When Ti4Cu (I4/mmm) is calculated with hybrid DFT (HSE06), the theoretical band gap is 0.00 eV.
When Cd4 Hg1 Se2 Te3 (#160) is calculated with DFT (r2SCAN), the lowest optical phonon at the zone centre (negative if imaginary) is 18.03 cm⁻¹.